DFT results

| Compound | Space group | Case | Method | Remark | Result |
|---|---|---|---|---|---|
| BaCu | Cmcm | on the lattice of BaZn | LDA | - | density of states within about 0.2 eV of the Fermi energy 0.899 states/eV per atom; average electron speed at the Fermi level 3.875 10⁵ m/s |
| TiO3 | R-3c | on the lattice of IrO3 | HSE06 | - | calculated electronic band gap 0.00 eV |
| Nb2TiMo3 | Cmm2 | - | r2SCAN | - | density ρ 8.737 g/cc; mean distance to the closest neighbouring atom 2.726 Å; unit-cell edge length a 3.194 Å; lattice parameter b 4.541 Å; unit cell dimension c 13.67 Å; average distance from the Ti site to its 14 nearest neighbors 2.969 Å |
| CoPt7 | Fm-3m | - | HSE06 | doubtful | total magnetic moment per atom 0.62 μB/atom |
| Al4PAsSb2 | Cm | - | r2SCAN | - | electron effective mass m* 0.16 m_e |
| TaNbGe | Fmmm | - | r2SCAN+SOC | - | average volume per atom 16.9 A^3/atom |
| Mg2ZnCdTi2O8 | Imm2 | - | PBEsol | - | shear sound speed (polycrystalline) 3.489 km s⁻¹; Debye temperature from elastic constants 521.2 K |
| Sr2Cd2SiGe | P4mm | - | WC | - | formation energy per atom -0.42 eV/atom |
| Ca2Zr3O8 | C2/m | - | PBE0 | - | average volume per atom 14.3 A^3/atom |
| Pd5Al3 | Cmmm | - | LDA (VWN) | - | density of states within about 0.2 eV of the Fermi energy 0.381 states/eV per atom |
| Ga2SiSe | I-42d | (100) plane strained biaxially by +1%, remaining dimensions unchanged | PBEsol+D3 | - | calculated direct band gap 0.935 eV |
| HfPdGe | F-43m | - | PBEsol | without LO-TO splitting | top zone-centre optical mode 206 cm-1 |
| Li2TlAsCl6 | R-3 | - | evGW0@PBEsol | - | calculated electronic band gap 4.65 eV |
| scandium(III) telluride | R-3c | - | r2SCAN+D3(BJ) | doubtful | electron effective mass m* 0.70 m_e |
| LiY2O3H | Immm | - | mBEEF | doubtful: it includes the strain energy of another functional's geometry | formation energy per atom -2.84 eV/atom |
| RbGeSbBr6 | P312 | -1% uniaxial strain along [0001] | r2SCAN | - | average volume per atom 38.3 A^3/atom |